Simulation summary

| compound | space group | system | functional | result |
|---|---|---|---|---|
| Ga2CuInO4 | C2/m | neutral indium vacancy defect (Vac(In)), 32-atom cell | r2SCAN+SOC | DOS within ~0.4 eV of EF 0.096 states/eV per atom |
| KAgF5 | C2/m | - | GGA-PBEsol | volume 15.4 Å^3/atom |
| Ni4Pd5 | Immm | - | EAM (force field) | arithmetic mean of the Voigt and Reuss shear moduli 47.65 GPa; Young's modulus (Voigt–Reuss–Hill average) 130.0 GPa; νH 0.364 |
| Mg2NF | I41/amd | - | r²SCAN | 50th-percentile optical transition energy 8.934 eV |
| Mg3Ca4 | R-3 | - | r²SCAN | DOS within ~0.4 eV of EF 0.824 states/eV per atom |
| V3Ag2S6Te | P-62m | - | PBEsol+DMFT | maximum dynamically screened moment of a d shell in the paramagnetic state 0.310 μ_B; largest unscreened (instantaneous) d-shell local moment 1.840 μ_B |
| GaAg2Y8 | - | (100)-oriented slab, about 8 Å thick (on the ordered crystal's own axes), with Li for the outermost Ag | LDA | work function 3.15 eV |
| PbSnGeBr6 | P312 | - | LDA | formation enthalpy -1.00 eV per atom |